Calculated properties

Compound  Symmetry  System  Method  Remark  Surface energy per unit area [J/m2]
GdMnNiCu$_{3}$  Amm2, #38  (010)-oriented surface  DFT-r2SCAN  -  1.64
CrPd  Cmcm, #63  (111)-oriented surface  DFT-r2SCAN  -  1.63
LiLu2O2(BO3)  Pbam  (001) surface  DFT-r2SCAN  -  1.08
Nd7Mn9O28  Pm  (110) surface  DFT-r2SCAN  may be polar  1.06
Y2TiNb3N8  Cm  (001) surface  DFT-r2SCAN  -  1.55
Zn$_{2}$SnSi$_{2}$As$_{2}$Se  P-4m2, #115  (113)-oriented surface  DFT-r2SCAN  -  0.71
TaW  P4/nmm  (103) surface  DFT-r2SCAN  -  3.22
Cs$_{2}$RbBiTe$_{3}$  Pnma, #62  (111)-oriented surface  r²SCAN+rVV10  -  0.21
KBe$_{4}$As$_{3}$  P4/mmm, #123  (102)-oriented surface  DFT-r2SCAN  -  0.42
AgAuInGaTe$_{3}$Se  P1, #1  (100)-oriented surface  DFT-r2SCAN  perhaps lowered by a distortion  0.32
AlHS  R3m, #160  (10-17)-oriented surface  r²SCAN+rVV10  -  0.46
HgP$_{2}$  I4$_{1}$22, #98  (110)-oriented surface  r²SCAN+rVV10  -  0.80
Mg5Zn2Se7  P3m1  (10-13) surface  r²SCAN+rVV10  may be polar  0.66
Ca$_{3}$Mg$_{6}$SnGeSi$_{3}$  P6$_{3}$, #173  (11-22)-oriented surface  DFT-r2SCAN  may be polar  0.92
Sc$_{3}$Os$_{3}$Ge$_{2}$B  Pnma, #62  (101)-oriented surface  DFT-r2SCAN  -  1.63
TlNbSe$_{3}$  P2$_{1}$2$_{1}$2$_{1}$, #19  (001)-oriented surface  r²SCAN+rVV10  -  0.28
ZnIn$_{2}$Te$_{4}$  I-4, #82  (100)-oriented surface  r²SCAN+rVV10  -  0.51
FeAl$_{3}$  P4$_{2}$/mnm, #136  (111)-oriented surface, without spin polarization  DFT-r2SCAN  may be polar  1.85
ZnGaGeN$_{3}$  P2$_{1}$, #4  (103)-oriented surface  DFT-r2SCAN  may be polar  1.84
InAl4Bi2Sb3  C2  (110) surface  r²SCAN+rVV10  -  0.69
CsGe$_{2}$Cl$_{5}$  Pmn2$_{1}$, #31  (120)-oriented surface  r²SCAN+rVV10  -  0.16
Rh$_{5}$Si$_{3}$  Pbam, #55  (111)-oriented surface  DFT-PBEsol  -  2.29
Hf$_{3}$VB$_{8}$  P6/mmm, #191  (10-13)-oriented surface  DFT (LDA)  -  3.62
BaSrMgIrO$_{6}$  F-43m, #216  (100)-oriented surface  DFT-r2SCAN  may be polar  1.31
Sc$_{5}$GeTe$_{4}$  I4/m, #87  (310)-oriented surface  DFT-r2SCAN  -  0.49
YGe$_{3}$  Cmcm, #63  (130)-oriented surface  DFT (LDA)  -  1.13
ScZr7Ru  R3  (11-23) surface  DFT-r2SCAN  -  1.71
Ti$_{2}$NbH$_{7}$  P-3m1, #164  (0001)-oriented surface  DFT-r2SCAN  -  0.65
BaAg$_{4}$Al$_{4}$  I422, #97  (001)-oriented surface  DFT-r2SCAN  -  0.83
Cd3BeSe4  P-43m  (100) surface  r²SCAN+rVV10  -  0.65
Zr$_{6}$WRe$_{2}$  Cmcm, #63  (131)-oriented surface  DFT-r2SCAN  -  2.03
Cs$_{2}$HgPdF$_{6}$  Fm-3m, #225  (210)-oriented surface  DFT-r2SCAN  -  0.40